## AlN, Al-site Au (Au<sub>Al</sub>), net spin 3 μB at charge +1 and 2 μB at charge 0
HISS results
remark: such values missed their lab check
emission width at 0 K (electron capture at charge +1): 0.41 eV
emission width at 0 K (hole capture at charge 0): 0.42 eV